DFT results

1. BaYCuSe3 in Cmcm, -1% biaxial strain in the (001) plane: DD-r2SCANH+SOC calculated band-gap energy 1.99 eV